Relaxed structures from a DFT study of Hf(MeCp)2Me(OMe) adsorbed on α-cristobalite SiO2(101) with 4.9 single silanols per nm²

They can include metastable forms and reference structures, such as a clean host or a free molecule. Learned potentials proposed many of the starting structures, and made any amorphous part.

A slab (C14H36HfO65Si32), relaxed in r2SCAN+rVV10 with the first 40 atoms held:
148
Lattice="12.8567 0 0 -2.0524 12.6918 0 0 0 32" pbc="T T F"
H 7.08 2.814 5
H 3.353 5.987 5
H -0.375 9.16 5
H 8.755 12.333 5
H 1.73 0.184 5.474
H 10.859 3.357 5.474
H 7.132 6.53 5.474
H 3.405 9.703 5.474
O 5.86 1.102 6.332
O 2.133 4.275 6.332
O 11.262 7.448 6.332
O 7.535 10.621 6.332
Si 6.589 2.542 6.355
Si 2.862 5.715 6.355
Si -0.866 8.888 6.355
Si 8.264 12.061 6.355
Si 2.254 0.294 6.843
O 9.267 0.518 6.773
Si 11.383 3.467 6.843
O 5.539 3.691 6.773
Si 7.656 6.64 6.843
O 1.812 6.864 6.773
Si 3.929 9.813 6.843
O 10.941 10.037 6.773
O 0 2.816 6.898
O 9.129 5.989 6.898
O 5.402 9.162 6.898
O 1.675 12.335 6.898
Si 5.232 0.017 7.345
O 2.383 1.84 7.29
Si 1.505 3.19 7.345
O 11.512 5.013 7.29
Si 10.634 6.363 7.345
O 7.785 8.186 7.29
Si 6.907 9.536 7.345
O 4.058 11.358 7.29
O 7.806 2.577 7.414
O 4.078 5.75 7.414
O 0.351 8.923 7.414
O 9.48 12.096 7.414
Si 9.104 1.721 7.84
Si 10.779 11.243 7.849
O 10.409 2.672 7.865
Si 5.378 4.893 7.854
O 6.68 5.849 7.862
Si 1.646 8.064 7.855
O 2.953 9.015 7.866
O -0.769 12.189 7.864
O 1.568 3.804 8.834
O 10.666 7 8.825
O 6.938 10.141 8.842
O 5.275 0.603 8.851
O 8.875 1.13 9.32
O 5.197 4.329 9.355
O 1.408 7.504 9.352
O 10.558 10.719 9.361
O 0.127 2.1 10.212
O 9.207 5.321 10.221
Si 4.634 0.343 10.307
Si 0.912 3.517 10.276
Si 10.008 6.727 10.267
O 5.436 8.508 10.267
Si 6.276 9.891 10.289
O 1.781 11.625 10.29
O 3.63 1.56 10.641
O -0.124 4.715 10.59
O 8.994 7.935 10.613
O 5.292 11.123 10.631
Si 9.408 1.344 10.826
Si 5.674 4.527 10.892
Si 1.903 7.646 10.887
Si 11.048 10.892 10.89
O 10.865 0.673 10.995
O 3.38 7.022 11.033
O 7.147 3.904 11.117
O -0.353 10.22 11.066
O 9.55 2.906 11.202
O 5.774 6.088 11.302
O 2 9.198 11.347
Si 12.379 1.127 11.36
O 2.053 3.51 11.421
Si 8.697 4.271 11.352
O 11.171 6.7 11.387
Si 4.902 7.444 11.376
O 7.423 9.851 11.431
Si 1.186 10.593 11.384
O -1.69 12.429 11.388
O 5.772 0.318 11.46
Si -0.376 5.821 11.745
O 8.376 0.6 11.818
Si 3.4 2.687 11.786
O 4.632 3.733 11.832
O 0.884 6.832 11.845
Si 8.784 9.043 11.773
O 10 10.105 11.837
Si 5.099 12.236 11.794
O 12.466 1.99 12.719
O 8.896 4.919 12.83
O 1.358 11.355 12.814
O 5.091 8.048 12.868
H 4.877 8.972 13.039
H -0.48 4.105 13.136
O -0.705 5.049 13.14
H 9.807 5.018 13.137
O 3.214 1.97 13.231
O 8.729 8.359 13.242
O 5.001 11.508 13.243
H 3.552 1.068 13.286
H 8.223 7.545 13.332
H 8.295 12.167 13.307
H 12.284 1.684 13.649
H 0.941 10.977 13.595
H 5.773 11.609 13.816
H 9.964 2.182 13.871
H 10.889 10.552 13.911
H 1.609 0.057 14.282
H 8.276 1.981 14.321
C 8.026 12.113 14.354
C 9.302 1.889 14.686
H 8.395 9.966 14.833
C -1.585 10.917 14.852
H 1.199 2.527 14.988
C 9.576 0.495 15.142
C -0.762 12.057 15.05
C 8.077 10.943 15.163
O 12.207 1.62 15.273
H -0.15 3.611 15.396
H 9.436 2.602 15.5
C 0.294 2.631 15.595
Hf 9.825 12.508 16.044
C 11.038 10.335 16.125
H 10.454 9.447 16.314
H 2.787 1.255 16.356
C -0.495 12.191 16.432
C 7.326 12.681 16.446
C 7.658 11.301 16.458
H 0.564 2.591 16.653
C 2.471 0.494 17.069
C -1.169 11.129 17.092
H 9.027 0.561 17.291
H 7.606 10.645 17.315
H 1.315 12.683 17.441
H 2.008 0.994 17.923
C 11.799 0.495 18.182
H -1.166 10.958 18.158
H 11.149 1.374 18.256
H -0.077 0.78 18.575
H 9.338 12.435 18.866

A slab (C14H36HfO65Si32), relaxed in r2SCAN+rVV10 with the first 40 atoms held:
148
Lattice="12.8567 0 0 -2.0524 12.6918 0 0 0 32" pbc="T T F"
H 7.08 2.814 5
H 3.353 5.987 5
H -0.375 9.16 5
H 8.755 12.333 5
H 1.73 0.184 5.474
H 10.859 3.357 5.474
H 7.132 6.53 5.474
H 3.405 9.703 5.474
O 5.86 1.102 6.332
O 2.133 4.275 6.332
O 11.262 7.448 6.332
O 7.535 10.621 6.332
Si 6.589 2.542 6.355
Si 2.862 5.715 6.355
Si -0.866 8.888 6.355
Si 8.264 12.061 6.355
Si 2.254 0.294 6.843
O 9.267 0.518 6.773
Si 11.383 3.467 6.843
O 5.539 3.691 6.773
Si 7.656 6.64 6.843
O 1.812 6.864 6.773
Si 3.929 9.813 6.843
O 10.941 10.037 6.773
O 0 2.816 6.898
O 9.129 5.989 6.898
O 5.402 9.162 6.898
O 1.675 12.335 6.898
Si 5.232 0.017 7.345
O 2.383 1.84 7.29
Si 1.505 3.19 7.345
O 11.512 5.013 7.29
Si 10.634 6.363 7.345
O 7.785 8.186 7.29
Si 6.907 9.536 7.345
O 4.058 11.358 7.29
O 7.806 2.577 7.414
O 4.078 5.75 7.414
O 0.351 8.923 7.414
O 9.48 12.096 7.414
Si 9.105 1.722 7.843
O 10.409 2.672 7.865
Si 5.379 4.894 7.853
O 6.681 5.849 7.862
Si 1.645 8.064 7.852
O 2.953 9.014 7.865
Si 10.779 11.24 7.853
O -0.772 12.191 7.864
O 5.254 0.618 8.847
O 1.548 3.81 8.831
O 10.68 7.012 8.818
O 6.941 10.148 8.839
O 8.887 1.145 9.332
O 1.402 7.498 9.345
O 5.2 4.337 9.357
O 10.575 10.692 9.36
O 0.097 2.134 10.245
O 9.235 5.326 10.207
Si 4.595 0.362 10.297
Si 0.897 3.543 10.278
Si 10.018 6.742 10.257
O 5.438 8.527 10.272
Si 6.283 9.907 10.289
O 1.748 11.64 10.275
O 3.6 1.584 10.642
O -0.128 4.748 10.601
O 8.989 7.941 10.588
O 5.305 11.146 10.626
Si 9.405 1.361 10.845
Si 5.686 4.547 10.889
Si 1.915 7.656 10.872
Si 11.057 10.874 10.895
O 10.859 0.691 11.04
O 3.387 7.017 11.006
O 7.163 3.932 11.109
O -0.341 10.222 11.105
O 9.553 2.922 11.229
Si 8.711 4.296 11.349
O 5.785 6.107 11.299
O 2.043 9.215 11.298
O -1.682 12.424 11.34
O 5.74 0.319 11.443
Si 12.389 1.119 11.376
O 2.055 3.543 11.404
O 11.174 6.739 11.385
Si 4.899 7.455 11.37
O 7.433 9.869 11.428
Si 1.199 10.592 11.389
O 8.349 0.627 11.824
Si 3.406 2.728 11.782
O 4.652 3.75 11.833
Si -0.373 5.861 11.752
O 0.894 6.862 11.846
Si 8.783 9.037 11.76
O 10.003 10.095 11.842
Si 5.077 12.261 11.777
O 12.548 1.888 12.785
O 8.914 4.98 12.814
O 5.057 8.058 12.866
O 1.314 11.255 12.874
H 4.826 8.978 13.029
H 9.826 5.029 13.137
H -0.428 4.191 13.226
O -0.726 5.108 13.153
H 8.402 7.393 13.228
O 8.692 8.313 13.208
H 2.194 11.473 13.198
O 4.892 11.532 13.222
H 8.317 12.178 13.216
O 3.302 2.067 13.256
H 2.671 1.348 13.352
H 12.471 1.416 13.668
H 10.347 2.176 13.848
H 5.655 11.543 13.816
C 7.94 12.124 14.228
H 8.669 2.307 14.36
H 10.457 9.601 14.365
H 7.853 9.922 14.588
C 9.665 1.983 14.675
C 7.685 10.926 14.949
H -0.366 11.258 14.908
C 9.644 0.539 15.05
H 1.038 2.472 15.038
O 12.584 0.886 15.163
C 10.721 9.984 15.338
H 1.795 0.909 15.395
H 9.966 2.609 15.517
C 0.916 1.534 15.585
C -1.057 10.853 15.635
Hf 9.608 12.047 16.083
C 7.215 11.291 16.23
C 9.217 0.013 16.29
C 10.083 9.662 16.563
H 0.882 1.758 16.655
H 9.23 9.01 16.678
H 6.955 10.612 17.029
C -1.033 11.093 17.025
H 8.9 0.598 17.139
H 0.662 12.409 17.127
C 10.741 10.366 17.593
C 0.013 11.836 17.788
H 11.132 1.414 17.912
C 11.545 0.41 18.062
H 0.642 11.13 18.336
H 12.529 0.529 18.526
H -0.415 12.519 18.524
H 10.487 10.347 18.643
H 8.855 12.605 18.802
